When an isolated sheet of AsIn2SbSe3Te3 (on the lattice of Bi2SbAsSe3Te3) is calculated with GGA-PBEsol, the average nearest-neighbor distance is 2.727 angstrom, the thickness t measured between outermost atomic centres is 6.801 angstrom and the ⟨dNN⟩ (In site, 6-fold coordination) is 2.938 angstrom.

When tetragonal CIn2KP in P4mm, #99 (-2.25% biaxial strain in the (110) plane, other dimensions held) is calculated with r²SCAN, the average nearest-neighbor distance is 2.471 angstrom, the shortest P–neighbor distance in the first coordination shell is 2.694 angstrom and the distance from phosphorus to the furthest atom in its first coordination sphere is 2.694 angstrom.